formula  case  theory  remark  In 1s binding energy shift in the initial-state approximation, relative to the In mean in the pristine film [eV]  initial-state chemical shift of the In 1s XPS binding energy from the same atom's defect-free value [eV]
a-InGaZnO$_4$  In atom (bonded to 6 O; 3.00 Å from the defect) at interstitial H (charge +1; as a hydroxyl; nearest metals In at 2.5 Å, Ga at 2.5 Å, Zn at 2.5 Å, In at 2.5 Å and In at 3.0 Å)  r²SCAN  not checked against measurements; a learned potential made the glass; without the cell's charged background, about 0.2 eV higher per unit of positive charge; with the core hole its sign may differ  0.23  0.26